{"compound": "Mo(C6H6)(CO)3(g) + 6 HCOOH(g) → Mo(s) + 15 CO(g) + 9 H2(g)", "method": "ωB97M(2) with measured sublimation enthalpies", "remark": "the same calculation in ωB97M-V missed its lab check", "reaction enthalpy at 298 K [eV]": 10.22}
{"compound": "the reaction 21/10 [AlCl3]2(g) + TiI4(g) + 7/2 H2(g) → TiAl(s) + 14/5 AlCl2I(g) + 2/5 AlI3(g) + 7 HCl(g)", "method": "ωB97M-V with measured sublimation enthalpies and rev-vdW-DF2's formation energy of the solid", "remark": "this method missed its lab check", "reaction enthalpy at 298 K [eV]": 8.70}
{"compound": "the reaction RhCp(CO)2(g) + 2 Al(CH3)3(g) → RhAl(s) + AlCp(g) + 2/3 CH2CHCCH(g) + 2 CO(g) + H2(g) + 10/3 CH4(g)", "method": "ωB97M-V with measured sublimation enthalpies and rev-vdW-DF2's formation energy of the solid", "remark": "this method missed its lab check", "reaction enthalpy at 298 K [eV]": -0.35}
{"compound": "the reaction Ru(CO)5(g) + 2 [Al(CH3)2Cl]2(g) → RuAl2(s) + 2 Al(CH3)Cl2(g) + 5 CO(g) + 6 CH3(g)", "method": "ωB97M(2) with measured sublimation enthalpies and rev-vdW-DF2's formation energy of the solid", "remark": "the same calculation in ωB97M-V missed its lab check", "reaction enthalpy at 298 K [eV]": 13.83}